Computed values

formula	space group	case	theory	result
cubic TiSrO3	-	substitutional Rh impurity at the Sr site	DFT (r2SCAN)	shortest Rh–O separation, defect charge 0 2.12 Å; displacement of Rh from the lattice site in charge state 0 0.94 Å; shortest Rh–O separation, defect charge -1 2.07 Å; displacement of Rh from the lattice site in charge state -1 1.61 Å
Dy2O3	Ia-3	Rh on Dy's site, on the 8a site with 6 O neighbours at a mean 2.28 Å	hybrid DFT (HSE06)	shortest Rh–O separation, defect charge +2 1.98 Å; displacement of Rh from the lattice site in charge state +2 0.00 Å; shortest Rh–O separation, defect charge +1 2.04 Å; displacement of Rh from the lattice site in charge state +1 0.00 Å; shortest Rh–O separation, defect charge 0 2.12 Å; displacement of Rh from the lattice site in charge state 0 0.00 Å
ordered Hf0.5Zr0.5O2	P21, #4	substitutional Rh impurity at the Hf site, ordered alloy	hybrid DFT (HSE06)	shortest Rh–O separation, defect charge -5 2.03 Å; displacement of Rh from the lattice site in charge state -5 1.28 Å